Li3MnOF3 (P4/nmm) / DFT-r2SCAN / net spin moment: 0.00 μB per atom
K2SiAs2 (Ibam) / r²SCAN+rVV10 (remark: without LO-TO splitting) / maximum zone-center phonon frequency (no LO-TO splitting): 419 cm^-1
Li<sub>4</sub>B<sub>3</sub>C (P-3m1, No. 164) / r²SCAN+rVV10 / majority-minus-minority spin polarisation of the current: 0.0 % / root mean square Fermi velocity: 10.74 10⁵ m/s / smallest principal value of the plasma frequency tensor: 2.86 eV / ρ<sub>0λ</sub>: 16.5 10⁻¹⁶ Ω m² / minimum ρλ over the transport axes: 6.8 10⁻¹⁶ Ω m² / ρ<sub>0λ</sub> along the worst transport axis: 60.2 10⁻¹⁶ Ω m²
K4BeAs2 (R-3m) / r²SCAN+rVV10 / mass per unit volume: 2.22 g/cm^3 / E<sub>compound</sub> − E<sub>competing</sub> phases: -54 meV per atom / atomization energy per atom: 2.51 eV atom⁻¹
LaF3 (P63/mmc) / G0W0@r²SCAN, before the exciton / computed E<sub>g</sub> (G0W0, no excitonic correction): 11.40 eV
Y<sub>2</sub>IrPtP<sub>2</sub> (Imm2, No. 44), no spin / DFT-r2SCAN / mass per unit volume: 9.19 g/cm^3 / DOS at E<sub>F</sub>: 0.394 per eV per atom
ThSbN (P4/nmm, No. 129) / r²SCAN+rVV10 / solar absorptance of a flat surface: 44 % / −ε′/ε″ (1064 nm): 2.04 / R(1064 nm): 67 % / daylight transmittance at a film thickness of 10 nm: 69 % / 1064 nm reflectivity contrast between light polarizations: 64 points
LaNiCu4 (Cmmm) / DFT-r2SCAN / mass per unit volume: 8.28 g/cm^3 / E<sub>compound</sub> − E<sub>competing</sub> phases: -2 meV per atom / atomization energy per atom: 4.20 eV atom⁻¹ / DOS at E<sub>F</sub>: 0.55 per eV per atom
LiCa<sub>2</sub>YO<sub>4</sub> (Fmm2, No. 42) / DFT-r2SCAN / computed smallest valence-to-conduction band separation at the same k-point: 4.64 eV
TaZn<sub>3</sub> (Pm-3m, No. 221) / DFT-r2SCAN / mass per unit volume: 10.67 g/cm^3 / E<sub>compound</sub> − E<sub>competing</sub> phases: 14 meV per atom / atomization energy per atom: 3.20 eV atom⁻¹ / DOS at E<sub>F</sub>: 0.29 per eV per atom
Nd3NbO7 (C2221), temperature: 300 / DFT-r2SCAN / κ<sub>L</sub> along the highest-κ direction at 300 K (r2SCAN, BTE): 3.94 W m⁻¹ K⁻¹ / κ<sub>L</sub> (avg., isotopically pure, 300 K, r2SCAN-BTE): 2.78 W m⁻¹ K⁻¹ / four-phonon scattering fraction for heat-carrying modes at 300 K from the Boltzmann transport equation with r2SCAN: 14 % / phonon MFP at 50% of cumulative κ<sub>L</sub> at 300 K from the Boltzmann transport equation with r2SCAN: 21.7 nm
LuBr2 (P63/mmc) / DFT-PBE / heat of formation: -1.52 eV atom⁻¹
barium disilicide (P6<sub>3</sub>/mmc, No. 194) / DFT-r2SCAN / mass per unit volume: 4.24 g/cm^3 / E<sub>compound</sub> − E<sub>competing</sub> phases: 29 meV per atom / atomization energy per atom: 4.22 eV atom⁻¹ / DOS at E<sub>F</sub>: 0.26 per eV per atom; vs measured: BaSi2 (orthorhombic BaSi2 type, Pnma): density 3.68 g/cm³
zircon-type thorium germanate, compare: mixture / BEEF-vdW against the same mixture / ΔE vs. competing-phase mixture (BEEF-vdW): -56 meV per atom
Ba<sub>2</sub>ZnAlGe<sub>2</sub> (P-6m2, No. 187) / DFT-PBE / mass per unit volume: 4.98 g/cm^3 / E<sub>compound</sub> − E<sub>competing</sub> phases: 3 meV per atom / atomization energy per atom: 3.12 eV atom⁻¹ / DOS at E<sub>F</sub>: 0.49 per eV per atom
TiIr (P4/mmm, No. 123) / DFT-r2SCAN / net spin moment: 0.00 μB per atom